Relaxed structures from a DFT study of an O vacancy near the interface of monoclinic ZrO2(001) on amorphous SiO2

They can include metastable forms and reference structures, such as a clean host or a free molecule. Learned potentials proposed many of the starting structures, and made any amorphous part.

A periodic cell (O177Si39Zr50, charge -2), relaxed in r2SCAN:
266
Lattice="11.5549 0 0 0.1303 11.6515 0 0 0 26.6745" pbc="T T T"
O 3.413 11.415 0.013
O 10.56 1.904 0.11
O 0.578 4.14 0.067
O 2.929 8.699 0.065
O 1.192 6.796 0.202
O 6.21 4.169 0.294
O 0.584 9.357 0.439
O 2.791 2.302 0.505
O 7.477 0.312 0.603
O 9.749 5.283 0.637
Zr 5.728 11.461 0.663
O 5.556 7.003 0.754
Zr 9.995 8.972 0.945
Zr 3.64 6.828 0.983
Zr 0.786 2.273 1.231
Zr 7.845 4.523 1.228
Zr 9.192 0.765 1.387
Zr 4.786 3.212 1.393
Zr 2.41 10.179 1.509
Zr 0.147 5.638 1.612
Zr 7.044 7.981 1.569
O 1.193 0.322 1.76
O 8.375 2.706 1.835
O 3.671 4.923 1.772
O 5.998 9.787 1.838
O 10.816 7.423 2.084
O 5.51 1.453 2.366
O 10.205 10.794 2.434
O 3.328 8.433 2.545
O 0.929 3.799 2.577
O 7.837 6.135 2.56
O 3.937 11.041 2.706
O 10.902 1.757 2.759
O 6.329 4.026 2.84
O 8.685 8.723 2.791
O 1.762 6.31 2.851
O 3.556 2.851 3.247
O 8.167 0.547 3.28
O 10.459 5.165 3.323
O 1.269 9.812 3.26
O 5.956 7.607 3.457
Zr 7.212 2.311 3.696
Zr 2.661 4.639 3.731
Zr 9.591 7.022 3.741
Zr 4.944 9.387 3.68
Zr 0.335 11.641 3.654
Zr 4.016 1.035 4.006
Zr 1.804 8 4.12
Zr 8.767 10.388 4.09
Zr 10.956 3.374 4.176
Zr 6.39 5.737 4.17
O 1.965 0.761 4.423
O 4.375 5.407 4.513
O 6.738 10.084 4.483
O 8.941 3.039 4.551
O 11.349 7.59 4.631
O 5.903 1.311 5.05
O 1.32 3.65 5.143
O 10.647 10.624 5.083
O 8.299 5.965 5.184
O 3.688 8.296 5.153
O 4.433 10.784 5.332
O 11.258 1.459 5.374
O 6.673 3.79 5.426
O 9.057 8.436 5.43
O 2.1 6.106 5.463
O 3.627 2.06 5.924
O 1.393 9.058 5.934
O 8.356 11.413 5.949
O 10.589 4.4 6.025
O 6.013 6.664 6.077
Zr 1.62 1.73 6.311
Zr 6.343 11.038 6.303
Zr 8.553 4.078 6.391
Zr 3.976 6.397 6.404
Zr 10.962 8.671 6.386
Zr 9.99 0.405 6.732
Zr 5.363 2.755 6.729
Zr 3.156 9.718 6.734
Zr 0.789 5.09 6.816
Zr 7.777 7.391 6.817
O 2.192 11.529 7.088
O 9.073 2.249 7.199
O 4.422 4.562 7.193
O 6.805 9.197 7.154
O 11.435 6.901 7.305
O 6.258 1.054 7.692
O 10.971 10.36 7.692
O 1.666 3.378 7.762
O 8.647 5.697 7.841
O 4.042 8.026 7.796
O 0.123 1.279 8.005
O 7.084 3.642 8.046
O 4.838 10.596 7.963
O 2.484 5.955 8.097
O 9.446 8.242 8.103
O 2.017 9.355 8.532
O 8.882 0.067 8.566
O 4.299 2.433 8.583
O 11.24 4.733 8.698
O 6.704 7.078 8.738
Zr 1.117 11.186 8.928
Zr 7.984 1.884 8.956
Zr 3.355 4.234 9.029
Zr 5.725 8.874 8.983
Zr 10.325 6.56 9.139
Zr 4.749 0.594 9.317
Zr 0.168 2.906 9.421
Zr 9.46 9.912 9.391
Zr 7.175 5.241 9.486
Zr 2.518 7.613 9.481
O 2.743 0.213 9.741
O 7.469 9.576 9.804
O 5.148 4.919 9.935
O 9.723 2.428 9.963
O 0.543 7.164 9.993
O 6.638 0.831 10.308
O 11.339 10.2 10.263
O 2.039 3.181 10.37
O 4.44 7.797 10.448
O 9.036 5.427 10.502
O 0.479 0.978 10.617
O 7.396 3.313 10.597
O 5.199 10.302 10.574
O 2.853 5.63 10.698
O 9.78 7.966 10.83
O 4.357 1.628 11.132
O 2.117 8.948 11.157
O 9.034 11.052 11.2
O 11.345 3.889 11.344
Zr 2.338 1.21 11.598
O 6.761 6.175 11.617
Zr 9.291 3.649 11.672
Zr 4.751 5.962 11.692
Zr 7.124 10.525 11.678
Zr 6.184 2.207 11.844
Zr 0.119 8.334 11.78
Zr 3.867 9.547 11.948
Zr 10.824 11.64 11.896
Zr 1.573 4.622 12.092
O 3.066 11.243 12.449
Zr 8.497 7.074 12.457
O 7.609 8.821 12.47
O 5.042 3.861 12.58
O 1.483 6.96 12.634
O 11.072 9.93 12.781
O 9.7 1.648 12.934
O 2.571 2.901 12.94
O 7.258 0.673 12.972
O 7.659 3.092 13.144
O 4.012 7.817 13.103
O 0.694 0.641 13.239
O 9.456 4.958 13.205
O 5.51 10.594 13.168
O 10.584 7.12 13.293
O 3.318 5.469 13.353
Si 4.034 3.094 13.614
O 4.787 1.583 13.703
Si 8.288 1.717 13.735
O 0.507 4.843 13.742
Si 2.731 6.956 13.655
Si 10.695 5.625 14.026
Si 5.049 0.035 14.309
O 1.581 9.882 14.341
O 8.174 6.995 14.481
Si 0.829 11.358 14.54
O 3.937 3.566 15.117
O 2.28 7.457 15.143
O 3.947 11.1 15.145
O 10.877 11.107 15.142
O 8.202 1.688 15.368
O 6.136 0.237 15.484
O 10.519 5.416 15.637
Si 1.606 8.856 15.612
O 9.048 9.202 15.669
O 1.523 0.366 15.798
Si 8.344 7.735 15.881
O 11.618 8.74 16.08
Si 10.44 9.873 16.107
Si 6.89 1.383 16.316
Si 2.923 11.176 16.37
O 5.987 2.73 16.547
Si 4.597 3.588 16.571
O 6.894 7.91 16.564
O 2.474 9.648 16.748
O 4.766 5.154 16.923
O 9.191 6.987 17.082
Si 10.394 5.913 17.163
O 3.481 2.946 17.544
O 3.424 0.285 17.639
O 0.234 6.593 17.634
O 10.312 10.469 17.591
O 7.22 0.771 17.779
O 4.661 7.738 17.751
Si 6.163 8.372 17.908
O 6.362 9.969 17.997
Si 4.262 6.189 18.068
O 10.133 4.769 18.331
O 2.684 6.074 18.324
Si 3.068 1.665 18.421
O 1.495 1.663 18.761
Si 7.07 11.18 18.808
Si 1.23 6.458 18.893
Si 10.127 10.731 19.16
O 6.719 7.773 19.322
O 5.073 5.718 19.381
O 8.524 10.81 19.455
O 10.775 0.44 19.552
O 3.989 1.743 19.729
O 1.308 7.848 19.696
Si 10.813 4.456 19.805
Si 0.38 1.498 19.932
O 0.644 5.303 19.865
O 10.829 9.532 19.997
O 5.993 11.515 19.967
O 11.173 2.907 20.058
Si 6.218 6.506 20.2
O 7.473 5.543 20.459
O 1.819 10.26 20.517
Si 0.719 9.055 20.571
Si 4.834 0.831 20.753
O 9.864 4.875 21.048
O 1.18 1.029 21.285
O 3.685 0.029 21.611
O 5.82 1.808 21.562
O 5.527 6.915 21.613
Si 8.398 5.045 21.694
Si 2.21 11.36 21.664
O 5.302 4.31 22.093
O 0.538 8.618 22.119
O 7.795 3.606 22.217
Si 6.272 3.067 22.455
Si 5.094 5.8 22.717
O 8.37 6.182 22.858
O 1.749 10.71 23.093
O 3.575 5.896 23.19
Si 0.764 9.441 23.501
O 6.058 2.528 23.967
O 6.056 5.954 24.003
O 10.904 9.95 24.064
Si 7.487 6.679 24.161
O 7.252 8.28 24.264
O 10.237 0.772 24.379
O 1.626 4.826 24.413
O 11.21 3.163 24.515
O 8.395 10.587 24.455
O 3.525 1.46 24.613
Si 3.167 5.227 24.626
O 1.362 8.456 24.628
O 4.086 3.919 24.944
Si 9.909 10.934 24.877
Si 4.788 2.468 24.955
O 10.755 5.75 25.027
Si 0.246 4.542 25.181
Si 7.362 9.597 25.248
Si 11.149 1.746 25.257
O 8.193 6.132 25.509
O 6.004 10.367 25.637
O 1.107 1.189 25.668
O 3.467 6.249 25.785
Si 2.74 1.124 26.005
Si 9.72 6.53 26.132
Si 1.427 8.267 26.241
O 5.217 1.858 26.403
O 10.038 10.908 26.485
O 8.018 9.092 26.665

A periodic cell (O177Si39Zr50, charge -1, net moment 1 μB), relaxed in r2SCAN:
266
Lattice="11.5549 0 0 0.1303 11.6515 0 0 0 26.6745" pbc="T T T"
O 8.031 9.055 0.008
O 3.425 11.415 0.023
O 10.567 1.89 0.108
O 0.563 4.136 0.068
O 2.925 8.7 0.071
O 1.183 6.794 0.198
O 6.217 4.17 0.297
O 0.577 9.347 0.428
O 2.797 2.299 0.511
O 7.483 0.299 0.611
O 9.75 5.307 0.616
O 5.55 7.025 0.747
Zr 5.73 11.467 0.664
Zr 3.631 6.826 0.982
Zr 10.02 8.994 0.953
Zr 0.791 2.265 1.228
Zr 7.852 4.516 1.221
Zr 9.196 0.764 1.387
Zr 4.788 3.211 1.391
Zr 2.416 10.178 1.514
Zr 0.147 5.633 1.605
Zr 7.013 7.996 1.586
O 1.193 0.312 1.762
O 8.383 2.704 1.832
O 3.68 4.926 1.775
O 5.99 9.782 1.849
O 10.81 7.427 2.08
O 5.514 1.454 2.369
O 10.201 10.781 2.428
O 7.839 6.158 2.524
O 0.929 3.801 2.57
O 3.329 8.433 2.551
O 3.937 11.04 2.714
O 10.91 1.753 2.759
O 6.343 4.031 2.841
O 1.757 6.31 2.844
O 8.695 8.719 2.781
O 3.559 2.854 3.246
O 8.177 0.547 3.284
O 10.45 5.161 3.302
O 1.264 9.806 3.256
O 5.956 7.612 3.454
Zr 7.216 2.311 3.7
Zr 2.665 4.641 3.731
Zr 9.598 7.021 3.747
Zr 4.933 9.393 3.698
Zr 0.342 11.64 3.659
Zr 4.018 1.04 4.01
Zr 1.805 7.998 4.123
Zr 8.761 10.387 4.095
Zr 10.96 3.374 4.175
Zr 6.393 5.736 4.167
O 1.966 0.758 4.424
O 4.381 5.407 4.513
O 6.737 10.08 4.487
O 8.945 3.037 4.551
O 11.352 7.582 4.634
O 5.905 1.314 5.05
O 1.321 3.652 5.139
O 10.641 10.63 5.076
O 8.295 5.968 5.169
O 3.687 8.301 5.156
O 4.434 10.787 5.339
O 11.261 1.462 5.375
O 6.677 3.792 5.426
O 9.061 8.438 5.432
O 2.106 6.108 5.461
O 3.627 2.065 5.921
O 1.391 9.066 5.929
O 8.354 11.416 5.947
O 10.59 4.412 6.013
O 6.017 6.668 6.073
Zr 1.62 1.731 6.315
Zr 6.344 11.039 6.311
Zr 8.557 4.078 6.391
Zr 3.979 6.397 6.409
Zr 10.966 8.672 6.391
Zr 9.989 0.407 6.731
Zr 5.362 2.757 6.73
Zr 3.153 9.72 6.742
Zr 0.79 5.091 6.816
Zr 7.777 7.395 6.818
O 2.192 11.532 7.09
O 9.078 2.255 7.203
O 4.43 4.567 7.197
O 6.808 9.2 7.158
O 11.443 6.906 7.31
O 6.258 1.058 7.692
O 10.968 10.363 7.688
O 1.666 3.378 7.759
O 8.645 5.699 7.831
O 4.041 8.026 7.797
O 0.122 1.279 8.006
O 4.839 10.597 7.966
O 7.091 3.642 8.05
O 2.487 5.952 8.101
O 9.45 8.241 8.105
O 2.01 9.352 8.532
O 8.874 0.066 8.559
O 4.296 2.435 8.579
O 11.233 4.73 8.688
O 6.703 7.076 8.739
Zr 1.113 11.187 8.932
Zr 7.985 1.881 8.959
Zr 3.354 4.233 9.032
Zr 5.722 8.877 8.99
Zr 10.324 6.559 9.142
Zr 4.743 0.597 9.319
Zr 0.163 2.907 9.419
Zr 9.455 9.913 9.394
Zr 7.163 5.243 9.481
Zr 2.514 7.614 9.488
O 2.739 0.216 9.741
O 7.464 9.576 9.807
O 5.149 4.911 9.942
O 9.723 2.416 9.971
O 0.543 7.148 10.001
O 6.632 0.839 10.309
O 11.334 10.201 10.26
O 2.028 3.189 10.367
O 4.44 7.795 10.449
O 9.019 5.42 10.483
O 0.476 0.981 10.617
O 7.404 3.308 10.602
O 5.193 10.303 10.574
O 2.862 5.626 10.706
O 9.775 7.961 10.827
O 4.349 1.636 11.128
O 2.115 8.944 11.158
O 9.029 11.059 11.195
O 11.337 3.904 11.335
Zr 2.332 1.21 11.602
O 6.754 6.183 11.62
Zr 9.286 3.654 11.674
Zr 4.748 5.965 11.706
Zr 7.119 10.536 11.68
Zr 6.172 2.215 11.847
Zr 0.114 8.332 11.785
Zr 10.82 11.644 11.9
Zr 3.866 9.547 11.954
Zr 1.564 4.63 12.097
O 3.06 11.242 12.441
Zr 8.486 7.091 12.475
O 7.607 8.836 12.478
O 5.03 3.867 12.582
O 1.481 6.953 12.634
O 11.06 9.929 12.775
O 9.694 1.66 12.926
O 2.56 2.912 12.934
O 7.251 0.687 12.964
O 7.659 3.1 13.132
O 4.013 7.805 13.095
O 0.692 0.642 13.234
O 9.445 4.97 13.193
O 5.504 10.605 13.163
O 10.579 7.124 13.293
O 3.311 5.466 13.358
Si 4.022 3.1 13.622
O 4.776 1.588 13.694
Si 8.284 1.726 13.735
O 0.491 4.843 13.735
Si 2.727 6.955 13.66
Si 10.682 5.63 14.03
Si 5.044 0.041 14.311
O 1.577 9.886 14.336
O 8.172 7.002 14.484
Si 0.829 11.364 14.543
O 3.922 3.563 15.124
O 2.279 7.466 15.141
O 3.942 11.102 15.14
O 10.875 11.111 15.136
O 8.198 1.697 15.363
O 6.135 0.247 15.477
O 10.504 5.415 15.633
Si 1.603 8.864 15.613
O 9.046 9.208 15.663
O 1.524 0.374 15.796
Si 8.343 7.744 15.89
O 11.615 8.745 16.076
Si 10.437 9.88 16.106
Si 6.886 1.391 16.318
Si 2.923 11.184 16.372
O 5.985 2.74 16.538
Si 4.595 3.596 16.577
O 6.892 7.913 16.565
O 2.471 9.657 16.747
O 4.767 5.164 16.914
O 9.193 6.993 17.082
Si 10.392 5.913 17.165
O 3.431 0.298 17.633
O 3.488 2.957 17.559
O 0.239 6.587 17.62
O 10.31 10.474 17.589
O 7.213 0.777 17.778
O 4.66 7.744 17.751
Si 6.161 8.377 17.91
O 6.363 9.973 17.993
Si 4.263 6.194 18.066
O 10.13 4.771 18.331
O 2.685 6.076 18.319
Si 3.072 1.671 18.427
O 1.498 1.663 18.762
Si 7.068 11.184 18.808
Si 1.23 6.459 18.885
Si 10.124 10.737 19.159
O 6.719 7.776 19.323
O 5.075 5.72 19.378
O 10.776 0.444 19.549
O 8.522 10.817 19.452
O 3.988 1.741 19.738
O 1.302 7.851 19.683
Si 10.815 4.458 19.803
Si 0.381 1.5 19.932
O 0.644 5.307 19.86
O 10.825 9.536 19.996
O 5.99 11.511 19.968
O 11.175 2.91 20.057
Si 6.221 6.507 20.198
O 7.474 5.543 20.46
O 1.818 10.257 20.518
Si 0.716 9.055 20.563
Si 4.832 0.824 20.758
O 9.869 4.875 21.049
O 1.177 1.028 21.286
O 3.683 0.025 21.618
O 5.821 1.796 21.572
O 5.532 6.909 21.616
Si 8.401 5.041 21.689
Si 2.207 11.359 21.663
O 5.304 4.3 22.098
O 0.535 8.611 22.112
O 7.799 3.603 22.216
Si 6.279 3.059 22.453
Si 5.1 5.792 22.715
O 8.375 6.174 22.863
O 1.738 10.709 23.094
O 3.583 5.886 23.199
Si 0.764 9.431 23.491
O 6.072 2.525 23.972
O 6.058 5.944 24.008
O 10.903 9.919 24.079
Si 7.487 6.669 24.157
O 7.254 8.268 24.274
O 10.248 0.751 24.378
O 1.649 4.792 24.421
O 11.223 3.138 24.509
O 8.395 10.573 24.474
O 3.536 1.46 24.62
Si 3.183 5.215 24.632
O 1.369 8.446 24.621
Si 9.914 10.917 24.874
Si 4.803 2.464 24.958
O 4.107 3.916 24.976
O 10.773 5.723 24.984
Si 0.261 4.515 25.168
Si 11.158 1.724 25.254
Si 7.369 9.575 25.261
O 8.202 6.136 25.513
O 1.117 1.177 25.678
O 6.014 10.343 25.667
O 3.46 6.246 25.792
Si 2.751 1.121 26.008
Si 9.755 6.508 26.073
Si 1.431 8.263 26.23
O 5.23 1.85 26.409
O 10.041 10.896 26.486

A periodic cell (O177Si39Zr50, charge +1, net moment 1 μB), relaxed in r2SCAN:
266
Lattice="11.5549 0 0 0.1303 11.6515 0 0 0 26.6745" pbc="T T T"
O 0.59 4.081 0.024
O 3.513 11.354 0.044
O 10.622 1.833 0.084
O 8.286 8.795 0.083
O 2.859 8.58 0.15
O 6.185 4.164 0.308
O 0.567 9.347 0.396
O 2.83 2.243 0.515
O 9.761 5.231 0.544
O 7.526 0.275 0.609
O 5.638 7.088 0.654
Zr 5.767 11.461 0.696
Zr 3.753 6.828 1.03
Zr 10.164 9.217 1.139
Zr 0.825 2.227 1.232
Zr 7.801 4.517 1.228
Zr 9.197 0.833 1.398
Zr 4.772 3.169 1.399
Zr 0.161 5.614 1.551
Zr 2.456 10.151 1.552
Zr 6.972 8.051 1.685
O 1.232 0.286 1.787
O 8.396 2.714 1.808
O 3.751 4.939 1.81
O 10.674 7.406 1.923
O 6.033 9.81 1.944
O 5.529 1.435 2.374
O 10.229 10.79 2.427
O 0.947 3.798 2.537
O 7.843 6.209 2.465
O 3.378 8.433 2.587
O 1.752 6.336 2.738
O 10.937 1.737 2.758
O 6.376 4.029 2.845
O 8.722 8.748 2.791
O 3.94 11.023 2.755
O 3.559 2.851 3.237
O 10.461 5.17 3.241
O 1.24 9.774 3.218
O 8.21 0.553 3.288
O 5.919 7.596 3.436
Zr 0.262 0.009 3.704
Zr 7.23 2.313 3.738
Zr 2.667 4.653 3.717
Zr 9.601 7.01 3.751
Zr 4.921 9.418 3.781
Zr 4.036 1.051 4.045
Zr 1.827 7.987 4.14
Zr 10.976 3.386 4.174
Zr 6.394 5.718 4.196
Zr 8.743 10.402 4.165
O 1.993 0.742 4.441
O 8.962 3.042 4.535
O 4.387 5.393 4.518
O 6.746 10.052 4.536
O 11.353 7.61 4.553
O 5.925 1.324 5.058
O 1.338 3.666 5.119
O 8.301 5.978 5.133
O 10.646 10.654 5.07
O 3.701 8.314 5.184
O 11.288 1.479 5.374
O 6.695 3.802 5.426
O 2.109 6.128 5.411
O 9.075 8.443 5.429
O 4.446 10.81 5.37
O 3.64 2.075 5.917
O 1.394 9.076 5.9
O 10.597 4.433 5.976
O 8.356 11.426 5.963
O 6.021 6.671 6.062
Zr 1.633 1.741 6.349
Zr 8.573 4.077 6.409
Zr 3.981 6.397 6.427
Zr 10.973 8.68 6.394
Zr 6.344 11.038 6.371
Zr 10.006 0.421 6.758
Zr 5.372 2.767 6.76
Zr 0.797 5.097 6.821
Zr 7.783 7.403 6.836
Zr 3.148 9.724 6.784
O 2.199 11.54 7.095
O 9.09 2.264 7.199
O 4.447 4.577 7.2
O 6.816 9.201 7.171
O 11.447 6.912 7.271
O 6.256 1.057 7.704
O 1.669 3.378 7.748
O 10.974 10.357 7.678
O 8.647 5.699 7.808
O 4.042 8.019 7.809
O 0.124 1.278 8.007
O 4.841 10.589 7.982
O 7.097 3.635 8.052
O 2.484 5.948 8.077
O 9.455 8.239 8.095
O 2.001 9.35 8.523
O 8.886 0.071 8.557
O 4.293 2.437 8.575
O 11.236 4.733 8.657
O 6.713 7.075 8.73
Zr 7.989 1.881 8.982
Zr 3.358 4.239 9.047
Zr 5.724 8.871 9.021
Zr 1.112 11.191 8.956
Zr 10.322 6.562 9.148
Zr 4.737 0.6 9.347
Zr 0.16 2.916 9.434
Zr 9.455 9.908 9.411
Zr 7.16 5.244 9.498
Zr 2.518 7.612 9.512
O 2.735 0.218 9.743
O 7.463 9.583 9.806
O 5.148 4.904 9.943
O 9.724 2.418 9.964
O 0.543 7.142 9.987
O 6.633 0.847 10.315
O 11.337 10.208 10.258
O 2.03 3.199 10.361
O 9.029 5.417 10.459
O 4.453 7.796 10.455
O 0.474 0.989 10.621
O 7.408 3.31 10.609
O 5.193 10.308 10.585
O 2.867 5.639 10.696
O 9.778 7.971 10.806
O 4.345 1.641 11.129
O 2.123 8.937 11.149
O 9.03 11.062 11.192
O 11.335 3.909 11.321
Zr 2.325 1.213 11.623
O 6.758 6.172 11.601
Zr 9.284 3.649 11.686
Zr 4.749 5.958 11.724
Zr 7.119 10.546 11.695
Zr 0.111 8.332 11.789
Zr 6.171 2.219 11.867
Zr 10.818 11.65 11.913
Zr 3.875 9.545 11.973
Zr 1.562 4.638 12.106
O 3.053 11.237 12.431
Zr 8.476 7.094 12.486
O 7.592 8.836 12.465
O 5.026 3.871 12.586
O 1.481 6.948 12.628
O 11.05 9.924 12.765
O 9.692 1.673 12.921
O 2.557 2.917 12.934
O 7.257 0.692 12.966
O 7.657 3.103 13.14
O 4.015 7.787 13.089
O 0.693 0.638 13.235
O 9.435 4.983 13.175
O 5.5 10.614 13.164
O 10.57 7.129 13.277
O 3.3 5.458 13.357
Si 4.017 3.105 13.633
O 4.773 1.592 13.691
Si 8.286 1.73 13.749
O 0.474 4.841 13.722
Si 2.723 6.95 13.665
Si 10.671 5.637 14.023
Si 5.04 0.045 14.323
O 1.573 9.884 14.328
O 8.148 6.999 14.469
Si 0.827 11.362 14.551
O 3.918 3.565 15.132
O 2.273 7.464 15.138
O 3.934 11.1 15.135
O 10.867 11.107 15.124
O 8.202 1.694 15.371
O 6.136 0.252 15.478
O 10.483 5.423 15.616
Si 1.594 8.863 15.61
O 9.035 9.197 15.628
O 1.521 0.372 15.799
Si 8.316 7.746 15.879
O 11.604 8.739 16.056
Si 10.421 9.87 16.088
Si 6.886 1.393 16.328
Si 2.92 11.18 16.375
O 5.988 2.742 16.536
O 6.863 7.923 16.542
Si 4.597 3.595 16.585
O 2.461 9.653 16.744
O 4.773 5.163 16.919
Si 10.36 5.913 17.15
O 9.156 6.986 17.068
O 3.436 0.293 17.63
O 3.491 2.954 17.564
O 0.196 6.597 17.613
O 10.279 10.448 17.574
O 4.632 7.745 17.732
O 7.203 0.773 17.786
Si 6.131 8.379 17.891
Si 4.23 6.197 18.048
O 6.338 9.973 17.98
O 10.104 4.752 18.293
O 2.649 6.069 18.266
Si 3.062 1.664 18.42
O 1.483 1.644 18.733
Si 7.05 11.172 18.805
Si 1.204 6.442 18.86
Si 10.101 10.71 19.144
O 6.688 7.771 19.305
O 5.005 5.738 19.391
O 8.501 10.794 19.45
O 10.763 0.41 19.529
O 3.959 1.726 19.746
O 1.29 7.821 19.683
Si 10.799 4.428 19.754
O 0.625 5.277 19.825
Si 0.36 1.478 19.894
O 11.146 2.882 20.016
O 10.799 9.505 19.985
O 5.971 11.495 19.966
Si 6.186 6.503 20.173
O 7.431 5.519 20.416
Si 0.692 9.029 20.542
O 1.79 10.234 20.508
Si 4.8 0.793 20.751
O 9.843 4.841 21
O 1.156 1.021 21.257
O 5.775 1.754 21.598
Si 8.375 4.998 21.615
O 5.535 6.887 21.623
Si 2.174 11.351 21.633
O 3.782 11.644 21.614
O 5.239 4.263 22.098
O 0.517 8.59 22.103
O 7.757 3.579 22.17
Si 6.244 3.033 22.432
Si 5.079 5.764 22.694
O 8.372 6.123 22.811
O 1.681 10.726 23.078
O 3.603 5.923 23.278
Si 0.778 9.409 23.466
O 6.089 2.527 23.975
O 6.045 5.873 23.993
Si 7.48 6.558 24.098
O 10.911 9.784 24.156
O 10.287 0.639 24.373
O 11.404 2.934 24.446
O 1.718 4.705 24.371
O 7.334 8.141 24.357
O 3.571 1.435 24.639
O 1.46 8.469 24.596
O 8.416 10.454 24.571
Si 3.217 5.188 24.674
O 10.751 5.41 24.764
Si 9.94 10.83 24.89
Si 4.837 2.446 24.969
O 4.146 3.903 25.048
Si 0.361 4.33 25.089
Si 11.241 1.57 25.249
O 8.183 5.917 25.435
Si 7.486 9.394 25.378
O 1.172 1.008 25.722
Si 9.757 6.098 25.831
O 3.334 6.174 25.911
O 6.142 10.105 25.888
Si 2.805 1.048 26.019
Si 1.397 8.222 26.188
O 5.275 1.809 26.418
O 10.065 10.878 26.513
O 0.856 6.78 26.662
